Simulation summary

## Ti2WAl (P4/mmm), neutral W-on-Ti antisite, 32-atom cell, from the pure elements
HSE results
remark: doubtful: it includes the strain energy of another functional's geometry
formation energy: 0.6 eV

## cubic CsTe₂O₆ (Fd3̄m), neutral V(Cs), 36-atom cell, from the pure elements
MACE-MPA-0 (machine-learned potential) results
formation energy: 3.9 eV

## orthorhombic Sr₅Pd₂Ag (Fmmm), neutral Ag(Pd), 32-atom cell, from the pure elements
optB88-vdW results
remark: doubtful: it includes the strain energy of another functional's geometry
formation energy: 0.8 eV

## triclinic Mg₃YCu₈ (P1), neutral V(Cu) (site 3 of 4), 36-atom cell, from the pure elements
HSE results
remark: doubtful: it includes the strain energy of another functional's geometry
formation energy: 1.0 eV

## tetragonal La₂Pd₄Zn₃In (P4̄m2), neutral La(Pd) (site 2 of 3), 30-atom cell, from the pure elements
r2SCAN+SOC results
remark: doubtful: the cell's symmetry or starting geometry may have kept it from a lower structure
formation energy: 2.1 eV

## hexagonal CeNi₂Al₃ (P6/mmm), neutral Ce(Ni), 36-atom cell, from the pure elements
GGA-PBEsol results
formation energy: 3.2 eV

## cubic Sc₄Si₃ (I4̄3d), neutral Bᵢ, 28-atom cell, Si-rich
BLYP results
remark: doubtful: it includes the strain energy of another functional's geometry
formation energy: 1.1 eV

## triclinic Sn₄Ge₃ (P1), neutral Liᵢ, 28-atom cell, Ge-rich
BEEF-vdW results
remark: doubtful: it includes the strain energy of another functional's geometry
formation energy: -0.1 eV